PET-OMAD-S (machine-learned potential) run on CaHgGeSb₂ (No. 187), (0001) plane strained biaxially by -2.4% (remark: doubtful: it relaxed to a cell whose proportions differ from the given one's by over 8%) finished: total energy per atom referenced to zero strain = 7.360 meV per atom, mean in-plane stress (negative in compression) = -1.520 GPa